First-principles data

Task: estimate the optB88-vdW result for La4Y2Ge3Se3 (space group No. 12) (remark: doubtful: it includes the strain energy of another functional's geometry).
Answer: formation energy per atom -1.47 eV per atom

Q: What does DFT-PBEsol give for Pt2Pb5 (space group R-3m) (on the lattice of Pt2Sn5)?
A: The bulk modulus B is 128 GPa.

Task: estimate the HISS result for Mn2Ni2Au (space group P4/mbm).
Answer: theoretical band gap Eg 0.00 eV

Task: estimate the SevenNet-0 (machine-learned potential) result for Ir4Co5Ni intermetallic (space group No. 123).
Answer: atomic volume 12.2 Å³/atom

Q: What does DFT-r2SCAN give for Cd2SnS2Te (space group I4/mmm) (on the lattice of Pb2SnS2Te)?
A: The DOS within ~0.2 eV of EF is 0.120 states/eV per atom.

Q: What does TM give for TiNb2MoS8 (space group Imm2) (at 1 GPa)?
A: The DOS within ~0.4 eV of EF is 0.637 states/eV per atom.

Q: What does DFT-r2SCAN give for the silver gold strontium oxide AgAuSrO2 (space group No. 15)?
A: The avg. NN distance at the Sr site (4 neighbors) is 2.482 Å.

Task: estimate the WC result for Gd3S2F4 (space group No. 139) (uniaxial [001] strain of +3%).
Answer: spin polarisation near the Fermi level -97.97 % and largest local spin magnetic moment μ_spin 6.723 μB

Q: What does DFT-PBEsol give for Zr3ZnP (space group Cmcm)?
A: The bulk modulus B is 116 GPa.

Task: estimate the r2SCAN+D3(BJ) result for Cs2NaNF6 (space group No. 225).
Answer: atomic volume 15.5 Å³/atom

Q: What does MACE-MPA-0 (machine-learned potential) give for Ba4RuAu intermetallic (space group No. 12)?
A: The formation energy per atom is -0.07 eV per atom.

Q: What does BLYP+D3 give for carbon dioxide (space group No. 167) (pressurized to 4 GPa)?
A: The theoretical lowest direct band-gap energy E_dir is 6.706 eV.

Q: What does MS-PBEl give for the zirconium niobium selenide ZrNb3Se8 (space group No. 166) (under biaxial strain of +1.2% in the (0001) plane)?
A: The DOS within ~0.4 eV of EF is 0.530 states/eV per atom.

Task: estimate the DFT-r2SCAN result for the lutetium zirconium arsenide Lu3ZrAs4 (space group No. 65).
Answer: DOS within ~0.2 eV of EF 0.223 states/eV per atom, isotropic shear modulus μ (Hill approximation) 68.14 GPa, VRH-averaged elastic modulus E 165.4 GPa, νH 0.214, longitudinal sound speed in the polycrystalline material 4.656 km/s and polycrystalline transverse sound velocity 2.810 km/s

Task: estimate the SevenNet-l3i5+D3(BJ) (machine-learned potential) result for the potassium lithium titanium selenide K2Li2TiSe4 (space group No. 21).
Answer: wavenumber of the lowest-lying optical phonon at the Brillouin zone centre (negative if imaginary) 42.59 cm^-1

Task: estimate the TPSS result for CsCl-type TiRu (-1.5% strain along [111], no Poisson relaxation).
Answer: power reflection coefficient at 589 nm 60.50 %, index of refraction at 589 nm 5.633, optical constant k at λ = 589 nm 3.612, index of refraction at 193 nm 0.847 and optical constant k at λ = 193 nm 2.825